Computed values

When the [Ge(C2H3O2)2(OH)4]²⁻ dianion in the aqueous phase (octahedral, singlet, ligand bound by 2 carboxyl O; ligand, in any protonation state: acetate) is calculated with ωB97M-V/SMD//B3LYP-D4 with no outer waters, the Ge–ligand Wiberg bond order (carboxyl O donor) is 0.36, the minimum germanium–hydroxide Wiberg bond index is 0.60 and the max. WBI(Ge–OH) is 0.65.